First-principles data

| crystal | case | method | length of its H-Si bond to the surface (before the kick) [Å] | Bader charge of the kicked H (before the kick) [e] |
|---|---|---|---|---|
| Si(100)-(2×1), with one H on each dimer atom, then modified (added HCl: 1.7 per nm²) | recoil ejection of H from the surface, kick along the outward normal to the H atom, which has 1 H-Si bond to the surface and lies 0.56 Å below the highest atom, 1.18 nm² cell at 0 K | r2SCAN | 1.49 | -0.60 |